Compound & System & Functional & Remark & Result \\
\hline
the aqueous cleavage of the Si-H bond of SiH2(GeH3)-H (a cluster model of SiGe) by HF2⁻ & 3 further explicit waters, etchant at 1 mol/L, associative path & LC-ωPBE-D3(BJ)/SMD//B3LYP-D4 & this method missed its lab check & Gibbs energy barrier at 25 °C (largest rise from the reactants or any minimum reached first) 78.4 kJ/mol; log10 of the Eyring rate per bond in s⁻¹ (25 °C, 1 mol/L of etchant) -0.9 \\
the aqueous oxidation of the Si-H bond of Si(OH)3-H by peracetic acid & 3 further explicit waters, etchant at 1 mol/L, multistep oxidation & r²SCAN-D4/SMD//B3LYP-D4 & this method missed its lab check & Gibbs energy barrier at 25 °C (largest rise from the reactants or any minimum reached first) 54.3 kJ/mol; log10 of the Eyring rate per bond in s⁻¹ (25 °C, 1 mol/L of etchant) 3.3 \\
the aqueous cleavage of the Ge-Ge bond of GeH2(GeH3)-GeH3 (a cluster model of germanium) by H2F3⁻ & 3 further explicit waters, etchant at 1 mol/L, an alternative to the lowest path found, direct path with no adduct & r²SCAN-D4/SMD//B3LYP-D4 & this method missed its lab check; ωB97M-V's barriers for Ge and SiGe are far above those from measured etch rates & Gibbs energy barrier at 25 °C (largest rise from the reactants or any minimum reached first) 147.2 kJ/mol \\
cleavage of the Si–N bond by aqueous OH⁻ in the Si(CH$_3$)(NH$_2$)$_2$-NHSiH$_3$ cluster model of SiCN & 3 further explicit waters, etchant at 1 mol/L, associative path & PBE0-D3(BJ)/SMD//B3LYP-D4 & this method missed its lab check; ωB97M-V's Si-N barriers are far below those from measured etch rates & Gibbs energy barrier at 25 °C (largest rise from the reactants or any minimum reached first) 71.2 kJ/mol; log10 of the Eyring rate per bond in s⁻¹ (25 °C, 1 mol/L of etchant) 0.3 \\
breaking of the Si–N bond by two molecules of aqueous HF in a Si(OH)$_3$-N(SiH$_3$)$_2$ cluster representing silicon nitride & 3 further explicit waters, etchant at 1 mol/L, its parts already together, associative path & LC-ωPBE-D3(BJ)/SMD//B3LYP-D4 & this method missed its lab check; ωB97M-V's Si-N barriers are far below those from measured etch rates & Gibbs energy barrier at 25 °C (largest rise from the reactants or any minimum reached first) 65.1 kJ/mol; log10 of the Eyring rate per bond in s⁻¹ (25 °C, 1 mol/L of preassociated etchant) 1.4 \\
the aqueous oxidation of the Si-Si bond of Si(OH)3-SiH3 (a cluster model of silicon) by H2O2 & 4 further explicit waters, etchant at 1 mol/L, an alternative to the lowest path found, multistep oxidation & ωB97M-V/C-PCM//B3LYP-D4 & this method missed its lab check & Gibbs energy barrier at 25 °C (largest rise from the reactants or any minimum reached first) 96.3 kJ/mol \\
aqueous cleavage of the Ge-Ge bond of Ge(GeH3)(OH)2-GeH3 (a cluster model of germanium) by two HF & 3 further explicit waters, etchant at 1 mol/L, its parts already together, associative path & ωB97M-V/C-PCM//B3LYP-D4 & this method missed its lab check; a lower path may exist; ωB97M-V's barriers for Ge and SiGe are far above those from measured etch rates & Gibbs energy barrier at 25 °C (largest rise from the reactants or any minimum reached first) 152.5 kJ/mol; log10 of the Eyring rate per bond in s⁻¹ (25 °C, 1 mol/L of preassociated etchant) -13.9 \\
hydrolytic cleavage of the silicon–oxygen bond of the SiO$_2$ model compound Si(OH)F$_2$-OSiH$_3$ facilitated by aqueous NH$_3$ & 3 further explicit waters, etchant at 1 mol/L, associative path & ωB97M-V/C-PCM//B3LYP-D4 & this method missed its lab check & Gibbs energy barrier at 25 °C (largest rise from the reactants or any minimum reached first) 58.6 kJ/mol; log10 of the Eyring rate per bond in s⁻¹ (25 °C, 1 mol/L of etchant) 2.5 \\